AM05 run on monoclinic Ti₃VO₈ (C2/m) finished: total magnetic moment per atom = 0.08 μB per atom
DFT (PBEsol) run on RbMnTe2 (I-4m2), (100) surface, 8.6 Å film finished: total magnetic moment per atom = 1.00 μB per atom
vdW-DF2 run on (112̄0) rhombohedral CuCrSe₂ surface (R3m), 3.7 Å thick film finished: total magnetic moment per atom = 0.75 μB per atom
DFT (PBE) run on Fe2VN3 (P3m1), (11-20) surface, 4.5 Å film (remark: doubtful) finished: total magnetic moment per atom = 0.21 μB per atom
DFT (r2SCAN) run on CoFe, slab model of the (110) surface, thickness of about 10 Å, with substitution of the outermost Fe by Ga finished: total magnetic moment per atom = 1.64 μB per atom
DFT (PBEsol) run on (001) marcasite-type CrSb₂ surface, 7.8 Å thick film (remark: not the ground state) finished: total magnetic moment per atom = 1.06 μB per atom
DFT (PBEsol) run on (100) tetragonal CeRuPO surface (P4/nmm), 7.9 Å thick film finished: total magnetic moment per atom = 0.11 μB per atom
DFT (r2SCAN) run on trigonal CoPtNi (P3m1) finished: total magnetic moment per atom = 0.99 μB per atom
revTPSS run on LiErO2 (I41/amd) finished: total magnetic moment per atom = 0.75 μB per atom
DFT (r2SCAN) run on (101) tetragonal BaCo₂As₂ surface (I4/mmm), 11.1 Å thick film (remark: doubtful) finished: total magnetic moment per atom = 0.13 μB per atom
DFT (r2SCAN) run on orthorhombic Ba₂Ca₂TiRuO₈ (Amm2) finished: total magnetic moment per atom = 0.14 μB per atom
DFT (LDA) run on hexagonal MnTe (remark: not the ground state) finished: total magnetic moment per atom = 1.94 μB per atom
DFT (PBEsol) run on Ti, (001) film, about 12 Å thick, with Fe for the outermost Ti finished: total magnetic moment per atom = 0.66 μB per atom
WC run on (110) orthorhombic FeNiB surface (Fmmm), 7.1 Å thick film finished: total magnetic moment per atom = 0.70 μB per atom
AM05 run on (010) orthorhombic ordered MnP₀.₅As₀.₅ surface (Pmc2₁), 11.8 Å thick film finished: total magnetic moment per atom = 0.89 μB per atom
DFT (PBEsol) run on (110) L10 NiFe surface (P4/mmm), 7.0 Å thick film finished: total magnetic moment per atom = 1.66 μB per atom
BLYP run on orthorhombic RuNbO₄ (Cmmm) finished: total magnetic moment per atom = 0.00 μB per atom
DFT (PBEsol) run on monoclinic PdNi (C2/m) finished: total magnetic moment per atom = 0.52 μB per atom
DFT (r2SCAN) run on (010) orthorhombic CoPt₂Ni₂ surface (Imm2), 5.4 Å thick film finished: total magnetic moment per atom = 0.89 μB per atom
DFT (r2SCAN) run on (111) L12 FeNi₃ surface (Pm3̄m), 4.0 Å thick film finished: total magnetic moment per atom = 1.35 μB per atom
DFT (PBEsol) run on (100) rutile-type CoF₂ surface, 9.2 Å thick film finished: total magnetic moment per atom = 1.00 μB per atom
AM05+U run on ScLaBiFeO6 (R3) (remark: not the ground state) finished: total magnetic moment per atom = 0.50 μB per atom
DFT (PBE) run on ZrIr₃, slab model of the (111) surface, thickness of about 9 Å, with substitution of the outermost Ir by Ru finished: total magnetic moment per atom = 0.01 μB per atom
DFT (PBE) run on (110) tetragonal FeSbO₄ surface (I4₁md), 7.1 Å thick film finished: total magnetic moment per atom = 0.39 μB per atom
PBE+rVV10L run on RuFe, slab model of the (110) surface, thickness t ≈ 8 Å finished: total magnetic moment per atom = 1.47 μB per atom
DFT (PBEsol) run on Fe2HfO4 (Fd-3m) finished: total magnetic moment per atom = 1.14 μB per atom
DFT (r2SCAN) run on orthorhombic ErPt₅ (Cmmm) finished: total magnetic moment per atom = 0.47 μB per atom
RPBE run on (101̄0) hexagonal CoCu surface (P6₃/mmc), 8.5 Å thick film finished: total magnetic moment per atom = 0.80 μB per atom
DFT (r2SCAN) run on Fe (Fm-3m), (001) surface, 3.4 Å film finished: total magnetic moment per atom = 2.86 μB per atom
DFT (PBE) run on Co, slab model of the (001) surface, thickness of about 12 Å, with substitution of the outermost Co by Ni finished: total magnetic moment per atom = 1.41 μB per atom
DFT (LDA) run on CrSiTe3 (R-3), sheet, 2 layers finished: total magnetic moment per atom = 0.60 μB per atom
LAK run on rhombohedral ScFeCl₆ (R3), isolated sheet, thickness 1 layer finished: total magnetic moment per atom = 0.62 μB per atom